Simulation summary

Q: What does vdW-DF3-opt1 give for the (10-11) surface of MgNi6Ge6 (space group P6/mmm) (11.4 Å film)?
A: The near-Fermi-level density of states (DOS, window half-width ≈ 0.2 eV) is 0.494 states/eV per atom.

Q: What does PBEsol give for the (100) face of orthorhombic cobalt germanide (Co2Ge) (space group Pnma) (9.9 Å thick film)?
A: The near-Fermi-level density of states (DOS, window half-width ≈ 0.2 eV) is 1.228 states/eV per atom, the near-EF spin polarization is -50.07 % and the largest local spin magnetic moment μ_spin is 1.382 μ_B.